Calculated properties

We ran SG4 on AlIn2N3 [P-3m1, trigonal] (-1.6% equibiaxial strain in (0001)) and found that its E(ε) − E(0) is 8.700 meV/atom and its mean in-plane normal stress in the tension-positive convention is -7.838 GPa.

We ran vdW-DF3-opt1 on AlB3N4 [P-4m2, tetragonal] (uniaxially strained by +3% along [110]) and found that its E(ε) − E(0) is 9.097 meV/atom and its σ_uniaxial (tensile > 0) is 14.37 GPa.

When ZrTi2Sr3O9 [P-3m1, trigonal] ((0001) plane strained biaxially by +2.4%, remaining dimensions unchanged) is calculated with rigid-ion Morse (force field), the E(ε) − E(0) is 17.56 meV/atom and the mean in-plane normal stress in the tension-positive convention is 8.652 GPa.

When ZnAg2SiO4 [Pc, monoclinic] (uniaxially strained by -1% along [001]) is calculated with DFT-PBEsol, the E(ε) − E(0) is 0.175 meV/atom and the σ_uniaxial (tensile > 0) is -0.441 GPa.

When orthorhombic copper germanium selenide [Imm2, orthorhombic] (+0.5% equibiaxial strain in (010)) is calculated with HSE12s, the E(ε) − E(0) is 0.392 meV/atom and the mean in-plane normal stress in the tension-positive convention is 0.576 GPa.

We ran BEEF-vdW on Sn2CdPbTe4 [P2/m, monoclinic] (uniaxially strained by -1.6% along [001]) and found that its E(ε) − E(0) is 1.187 meV/atom and its σ_uniaxial (tensile > 0) is -0.652 GPa.

When TiGeO4 [I-4m2, tetragonal] (-2% equibiaxial strain in (001)) is calculated with DFT-PBEsol, the E(ε) − E(0) is 8.535 meV/atom and the mean in-plane normal stress in the tension-positive convention is -6.156 GPa.

When 3R-silver gallium oxide (uniaxially strained by +1% along [11-20]) is calculated with DFT-PBEsol, the E(ε) − E(0) is 0.736 meV/atom and the σ_uniaxial (tensile > 0) is 1.962 GPa.

We ran DFT-r2SCAN on ordered LiSe0.75S0.25 [P3m1, trigonal] (+1.8% shear, axes [0001] and [11-20]) and found that its E(ε) − E(0) is 0.157 meV/atom and its shearing stress (τ) is 0.163 GPa.

When InCu4La [F-43m, cubic] (-2% equibiaxial strain in (001)) is calculated with DFT-HSE06, the E(ε) − E(0) is 5.504 meV/atom and the mean in-plane normal stress in the tension-positive convention is -2.542 GPa.

When CdCu2GeSe3Te [Cm, monoclinic] ([010] axis strained by +1%, remaining dimensions unchanged) is calculated with vdW-DF3-opt2, the E(ε) − E(0) is 0.434 meV/atom and the σ_uniaxial (tensile > 0) is 0.902 GPa.

When ordered Mg0.25Zn0.75Se0.75Te0.25 [Amm2, orthorhombic] (-3% equibiaxial strain in (001)) is calculated with GAM, the E(ε) − E(0) is 10.13 meV/atom and the mean in-plane normal stress in the tension-positive convention is -1.983 GPa.

When N (nitrogen) [P6_3/mmc, hexagonal] (uniaxially strained by +4.5% along [11-20]) is calculated with r2SCAN+D3(BJ), the E(ε) − E(0) is -0.251 meV/atom and the σ_uniaxial (tensile > 0) is 0.159 GPa.

When Si5C3 [I-42m, tetragonal] (uniaxially strained by +1.5% along [001]) is calculated with DFT-r2SCAN, the E(ε) − E(0) is 2.171 meV/atom and the σ_uniaxial (tensile > 0) is 3.801 GPa.

When ordered Zn0.25Mg0.75S0.75Se0.25 [R3m, rhombohedral] (+0.5% equibiaxial strain in (11-20)) is calculated with r2SCAN+D4, the E(ε) − E(0) is 0.375 meV/atom and the mean in-plane normal stress in the tension-positive convention is 0.535 GPa.

When cubic Na3Sb [Fm-3m] (+0.5% uniaxial strain along [001]) is calculated with DFT-r2SCAN, the E(ε) − E(0) is 0.002 meV/atom and the σ_uniaxial (tensile > 0) is 0.001 GPa.

When ThSrCl6 [R-3, rhombohedral] (+1.5% shear, axes [11-20] and [0001]) is calculated with SevenNet-0 (machine-learned potential) (remark: doubtful: it relaxed to a cell whose proportions differ from the given one's by over 8%), the E(ε) − E(0) is 0.141 meV/atom and the shearing stress (τ) is 0.085 GPa.

When zinc-blende magnesium selenide (-0.75% equibiaxial strain in (110)) is calculated with SCAN, the E(ε) − E(0) is 0.894 meV/atom and the mean in-plane normal stress in the tension-positive convention is -0.622 GPa.

When PbSn2ZnS4 [Cm] (-1.5% biaxial strain in the (100) plane) is calculated with DFT-PBEsol, the E(ε) − E(0) is 1.908 meV/atom and the mean in-plane normal stress in the tension-positive convention is -0.855 GPa.

We ran SevenNet-0 (machine-learned potential) on L12 Pt3Hf (-1.5% equibiaxial strain in (001)) and found that its E(ε) − E(0) is 5.523 meV/atom and its mean in-plane normal stress in the tension-positive convention is -3.689 GPa.

When thortveitite-type scandium pyrogermanate (-1.5% equibiaxial strain in (100)) is calculated with rigid-ion Morse (force field), the E(ε) − E(0) is 4.667 meV/atom and the mean in-plane normal stress in the tension-positive convention is -3.988 GPa.

We ran PET-OMat-S (machine-learned potential) on Al2GaAs2Sb [I-4m2, tetragonal] (uniaxially strained by +1.5% along [100]) and found that its E(ε) − E(0) is 1.600 meV/atom and its σ_uniaxial (tensile > 0) is 1.312 GPa.

When β-tungsten disilicide ([1-100] axis strained by +1%, remaining dimensions unchanged) is calculated with r2SCAN+rVV10+SOC, the E(ε) − E(0) is 1.887 meV/atom and the σ_uniaxial (tensile > 0) is 4.481 GPa.

When NaCl-type tin selenide (uniaxially strained by -4.5% along [111]) is calculated with DFT (LDA), the E(ε) − E(0) is 8.393 meV/atom and the σ_uniaxial (tensile > 0) is -2.212 GPa.